First-principles data

At the HSE06+rVV10 on r2SCAN+rVV10 geometries level, single Pt adatom on a free-standing pristine 1H-MoSe₂ monolayer (remark: not checked against measurements; the top is a crossing of two electronic states; assumes that the spin changes freely) shows a barrier to pass through the sheet from where it lands of 2.04 eV.
At the harmonic transition-state theory on rev-vdW-DF2 level, the surface reaction Al(CH₃)₃F_ads → Al(CH₃)₂F_ads + CH₃_ads over Rh(111) (remark: this method missed its lab check on barriers; a bond is so stretched that an adsorbate may be little more than its pieces; a pose with a barely broken bond is lower; the path may not begin at the reactant's pose; DFT didn't follow the whole path) shows a log10 of the forward rate constant in s⁻¹ (200 °C) of 10.3, a log10 of the forward rate constant in s⁻¹ (300 °C) of 10.4 and a log10 of the forward rate constant in s⁻¹ (400 °C) of 10.6.
At the r2SCAN on HSE06 geometries level, a Mo_Hf center in monoclinic HfO₂ (charge 0, spin 1, about C1 symmetry, nucleus: O with 2 Hf at 2.04 to 2.11 Å and 1 Mo at 2.05 Å, 2.05 Å from the atom with the most spin) (remark: in a test radical the isotropic part was over 25% off the all-electron value) shows an isotropic ¹⁷O hyperfine coupling a of -2.53 MHz and an axial ¹⁷O hyperfine coupling b (A∥ = a + 2b) of -3.21 MHz.
At the harmonic transition-state theory on r2SCAN+rVV10//rev-vdW-DF2 level, the ligand-elimination step IrF* + H* → Ir* + HF* on Ir(111) (remark: the same calculation in rev-vdW-DF2 missed its lab check on barriers; the saddle is only one stage's, and another may be higher; DFT didn't follow the whole path) shows a log10 of the forward rate constant in s⁻¹ (200 °C, per site at unit coverages) of -4.9, a log10 of the forward rate constant in s⁻¹ (300 °C, per site at unit coverages) of -1.8, a log10 of the forward rate constant in s⁻¹ (400 °C, per site at unit coverages) of 0.4 and a log10 of the backward rate constant in s⁻¹ (300 °C, per site at unit coverages) of 11.7.
At the CCSD(T)//PBE0-D3(BJ) level, the gas-phase reaction [Sr(NMe2)2]2 → 2 Sr(NMe2)2 (remark: not checked against measurements) shows a dissociation enthalpy at 298 K of 284.1 kJ/mol.
At the r2SCAN+rVV10 level, polar orthorhombic Hf₀.₅Zr₀.₅O₂ (space group 29) with a cation-site Si fraction of 6.25% ((001) thin film under -3% biaxial strain, one quasirandom Hf₁₅Zr₁₅Si₂O₆₄ supercell) shows a volume per cation site of 32.18 Å³, a mean polar displacement of the anions from their fluorite sites of 0.280 Å and a mean in-plane stress (positive if tensile) of -11.0 GPa.
At the ωB97M-V//ωB97X-D3(BJ) level, the gas-phase silylation Pt(acac)2 + SiH4 → Pt(SiH3)(acac) + Hacac (Hacac: acetylacetone (enol), acac: acetylacetonate) shows a Eckart tunneling factor at the highest transition state (100 °C) of 1.1, a Eckart tunneling factor at the highest transition state (200 °C) of 1, a Eckart tunneling factor at the highest transition state (300 °C) of 1 and a Eckart tunneling factor at the highest transition state (400 °C) of 1.
At the r2SCAN-D4//ωB97X-D3(BJ) level, the gas-phase dissociative ionization e⁻ + Mn(CO)2 → Mn(CO)⁺ + CO + 2 e⁻ (remark: not checked against measurements) shows a thermochemical threshold energy at 0 K of 8.51 eV.